monoclinic InGaZnO4 (space group P2/m, no. 10), point defect Ag(Ga), Ga and Zn ordered in rows, charge -1, spin 1/2, about Cs symmetry, nucleus: O with 1 Ag at 2.09 Å and 3 In at 2.16 to 2.19 Å, 2.09 Å from the atom with the most spin / PBEsol on HSE06 geometries / isotropic hyperfine interaction with the oxygen-17 nucleus: -38.2 MHz / ¹⁷O dipolar hyperfine coupling T (A∥ = a_iso + 2T): -19.1 MHz / electric quadrupole interaction constant eQV_zz/h of O-17: -2.15 MHz / spin density integrated over the atom's Voronoi cell: 0.122 electrons
monoclinic HfO2 (space group P21/c, no. 14), V(O)–F(O) pair, charge -2, spin 1/2, on the O site with 4 Hf at a mean 2.20 Å and the O site with 3 Hf at a mean 2.08 Å, about C1 symmetry, nucleus: O with 3 Hf at 2.02 to 2.11 Å, 3.63 Å from the atom with the most spin / DD-PBE0 on HSE06 geometries / isotropic hyperfine interaction with the oxygen-17 nucleus: -7.31 MHz / ¹⁷O dipolar hyperfine coupling T (A∥ = a_iso + 2T): -1.94 MHz / electric quadrupole interaction constant eQV_zz/h of O-17: 1.03 MHz / spin density integrated over the atom's Voronoi cell: 0.043 electrons
alpha-quartz SiO2 (space group P3221), B on Si's site next to interstitial Cu, charge +1, spin 1/2, about C1 symmetry, nucleus: O with 2 Si at 1.65 to 1.66 Å, 2.44 Å from the atom with the most spin / r2SCAN on HSE06 geometries (remark: in a test radical the isotropic part was over 25% off the all-electron value) / isotropic hyperfine interaction with the oxygen-17 nucleus: -25.9 MHz / ¹⁷O dipolar hyperfine coupling T (A∥ = a_iso + 2T): -8.00 MHz
rutile TiO2, point defect Fe(Ti), charge +1, spin 3/2, about C2v symmetry, nucleus: O with 1 Fe at 1.85 Å and 2 Ti at 1.98 to 2.07 Å, 1.85 Å from the atom with the most spin, mean of 4 alike / r2SCAN on HSE06 geometries (remark: this charge is never the stable one; the ground state is unsure; in a test radical the isotropic part was over 25% off the all-electron value) / isotropic hyperfine interaction with the oxygen-17 nucleus: -5.70 MHz / ¹⁷O dipolar hyperfine coupling T (A∥ = a_iso + 2T): 4.90 MHz